We ran B2GP-PLYP-D3(BJ)//ωB97X-D3(BJ) on the electron-induced loss of a singly charged fluorine cation from gas-phase SOF3 leaving neutral SOF2 and 2 free electrons (remark: not checked against measurements) and found that its 0 K thermochemical limit for the reaction is 18.24 eV. When the reaction TaOF3(g) + e⁻ → TaF3(g) + O⁻(g) is calculated with CCSD(T)//ωB97X-D3(BJ) (remark: not checked against measurements), the 0 K thermochemical limit for the reaction is 6.55 eV. We ran PBE0-D3(BJ)//ωB97X-D3(BJ) on the gas-phase dissociative electron attachment e⁻ + SnMe2(OMe)2 → SnMe2(OMe)⁻ + OCH3 (remark: not checked against measurements) and found that its 0 K thermochemical limit for the reaction is 1.40 eV. We ran r2SCAN-D4//ωB97X-D3(BJ) on the reaction TiF4(py)(g) + e⁻ → TiF4⁻(g) + C5H5N(g) (py: pyridine) (remark: not checked against measurements) and found that its 0 K thermochemical limit for the reaction is -0.29 eV. When the AuCl⁻ + N2⁺ ion-pair channel of gas-phase AuCl(N2) under electron impact is calculated with B2GP-PLYP-D3(BJ)//ωB97X-D3(BJ) (remark: not checked against measurements), the 0 K thermochemical limit for the reaction is 14.72 eV. We ran ωB97M-V//ωB97X-D3(BJ) on the gas-phase dissociative electron attachment e⁻ + tBuCl → CH3CCl(CH2)CH3⁻ (as loosely held pieces) + H (parent molecule: tert-butyl chloride) (remark: not checked against measurements) and found that its 0 K thermochemical limit for the reaction is 1.21 eV. When the electron-induced loss of a singly charged hydrogen cation from gas-phase CF3CHFCHF2 leaving neutral CHF2CFCF3 and 2 free electrons (parent molecule: 1,1,1,2,3,3-hexafluoropropane) is calculated with PBE0-D3(BJ)//ωB97X-D3(BJ), the 0 K thermochemical limit for the reaction is 17.73 eV. When the gas-phase dissociative electron attachment e⁻ + GaBr3(C2H4) → GaBr3⁻ + C2H4 is calculated with PBE0-D3(BJ)//ωB97X-D3(BJ) (remark: not checked against measurements), the 0 K thermochemical limit for the reaction is -1.62 eV. When the gas-phase ion-pair formation e⁻ + Mo(NtBu)2H → Mo(NtBu)2⁺ + H⁻ + e⁻ is calculated with ωB97M-V//ωB97X-D3(BJ) (remark: not checked against measurements), the 0 K thermochemical limit for the reaction is 8.62 eV. We ran CCSD(T)//ωB97X-D3(BJ) on the gas-phase dissociative ionization e⁻ + SOBr → SBr⁺ + O + 2 e⁻ (remark: not checked against measurements) and found that its 0 K thermochemical limit for the reaction is 13.94 eV. We ran ωB97M-V//ωB97X-D3(BJ) on the gas-phase dissociative ionization e⁻ + SiH3(dmp) → SiH2(dmp)⁺ + H + 2 e⁻ (dmp: 3-dimethylaminopropyl) (remark: not checked against measurements) and found that its 0 K thermochemical limit for the reaction is 7.96 eV. We ran r2SCAN-D4//ωB97X-D3(BJ) on the electron-induced heterolysis TaF3(NH2) → TaF3⁺ + NH2⁻ in the gas phase (remark: not checked against measurements) and found that its 0 K thermochemical limit for the reaction is 11.28 eV. When the electron-induced loss of a singly charged chlorine cation from gas-phase BiOCl leaving neutral BiO and 2 free electrons is calculated with ωB97M-V//ωB97X-D3(BJ) (remark: not checked against measurements), the 0 K thermochemical limit for the reaction is 15.85 eV. We ran PBE0-D3(BJ)//ωB97X-D3(BJ) on the gas-phase dissociative ionization e⁻ + ZrCl3(OAc) → ZrCl2(OAc) + Cl⁺ + 2 e⁻ (remark: not checked against measurements) and found that its 0 K thermochemical limit for the reaction is 17.65 eV. When the gas-phase ion-pair formation e⁻ + InCl2(OH2) → InCl(OH2)⁺ + Cl⁻ + e⁻ is calculated with PBE0-D3(BJ)//ωB97X-D3(BJ) (remark: not checked against measurements), the 0 K thermochemical limit for the reaction is 7.14 eV. When the O-loss channel forming Re(NH2)⁻ in DEA to gaseous ReO(NH2) is calculated with B2GP-PLYP-D3(BJ)//ωB97X-D3(BJ) (remark: not checked against measurements; a structure keeps a stray imaginary mode), the 0 K thermochemical limit for the reaction is 6.33 eV. We ran B2GP-PLYP-D3(BJ)//ωB97X-D3(BJ) on the gas-phase ion-pair formation e⁻ + CuCp(N2) → CuCp⁻ + N2⁺ + e⁻ (remark: not checked against measurements; a structure keeps a stray imaginary mode) and found that its 0 K thermochemical limit for the reaction is 15.99 eV. We ran r2SCAN-D4//ωB97X-D3(BJ) on the gas-phase dissociative electron attachment e⁻ + SnMe3(NHMe) → SnMe3⁻ + NHMe (remark: not checked against measurements) and found that its 0 K thermochemical limit for the reaction is 1.17 eV. We ran CCSD(T)//ωB97X-D3(BJ) on electron-impact cracking of HfOCl gas to HfO⁺ + Cl + 2e⁻ (remark: not checked against measurements) and found that its 0 K thermochemical limit for the reaction is 11.98 eV. When dissociative electron capture by gaseous GaH(NH2)2 to form the GaH(NH2)⁻ anion and neutral NH2 is calculated with r2SCAN-D4//ωB97X-D3(BJ) (remark: not checked against measurements), the 0 K thermochemical limit for the reaction is 2.54 eV. We ran B2GP-PLYP-D3(BJ)//ωB97X-D3(BJ) on the gas-phase dissociative ionization e⁻ + SnCl2(NEt2) → SnCl(NEt2) + Cl⁺ + 2 e⁻ (remark: not checked against measurements) and found that its 0 K thermochemical limit for the reaction is 15.02 eV. When the gas-phase dissociative ionization e⁻ + ZnEtBr → ZnEt⁺ + Br + 2 e⁻ is calculated with ωB97M-V//ωB97X-D3(BJ) (remark: not checked against measurements), the 0 K thermochemical limit for the reaction is 11.01 eV. When the F-loss channel forming CF3CH2CF2⁻ in DEA to gaseous CF3CH2CF3 (parent molecule: 1,1,1,3,3,3-hexafluoropropane) is calculated with PBE0-D3(BJ)//ωB97X-D3(BJ) (remark: not checked against measurements), the 0 K thermochemical limit for the reaction is 4.09 eV. When the gas-phase dissociative electron attachment e⁻ + IrMe(CO) → IrMe⁻ + CO is calculated with PBE0-D3(BJ)//ωB97X-D3(BJ) (remark: not checked against measurements), the 0 K thermochemical limit for the reaction is 1.36 eV. When the gas-phase dissociative ionization e⁻ + PFBr → PBr + F⁺ + 2 e⁻ is calculated with ωB97M-V//ωB97X-D3(BJ) (remark: not checked against measurements), the 0 K thermochemical limit for the reaction is 22.30 eV. We ran PBE0-D3(BJ)//ωB97X-D3(BJ) on the OH⁻ + PO(OH)2 fragmentation channel in DEA to gaseous H3PO4 (parent molecule: phosphoric acid) (remark: not checked against measurements) and found that its 0 K thermochemical limit for the reaction is 3.40 eV. When the gas-phase dissociative ionization e⁻ + CoF(CO) → Co(CO)⁺ + F + 2 e⁻ is calculated with ωB97M-V//ωB97X-D3(BJ) (remark: not checked against measurements; unsure, as CCSD(T) disagrees), the 0 K thermochemical limit for the reaction is 12.14 eV. We ran PBE0-D3(BJ)//ωB97X-D3(BJ) on the gas-phase dissociative electron attachment e⁻ + n-Si4H10 → Si2H5⁻ + Si2H5 (parent molecule: tetrasilane) (remark: not checked against measurements) and found that its 0 K thermochemical limit for the reaction is 1.34 eV. We ran CCSD(T)//ωB97X-D3(BJ) on the reaction Al(SiH3)Cl2(g) + e⁻ → Al(SiH3)Cl(g) + Cl⁻(g) (remark: not checked against measurements) and found that its 0 K thermochemical limit for the reaction is 1.49 eV. We ran B2GP-PLYP-D3(BJ)//ωB97X-D3(BJ) on the reaction HfH3(g) + e⁻ → HfH2(g) + H⁻(g) (remark: not checked against measurements) and found that its 0 K thermochemical limit for the reaction is 2.65 eV. We ran B2GP-PLYP-D3(BJ)//ωB97X-D3(BJ) on the gas-phase ion-pair formation e⁻ + GaMe(SH) → Ga(SH)⁺ + CH3⁻ + e⁻ (remark: not checked against measurements) and found that its 0 K thermochemical limit for the reaction is 10.01 eV. We ran ωB97M-V//ωB97X-D3(BJ) on the gas-phase dissociative electron attachment e⁻ + SiMe2F → SiMe2 + F⁻ (remark: not checked against measurements) and found that its 0 K thermochemical limit for the reaction is 2.04 eV.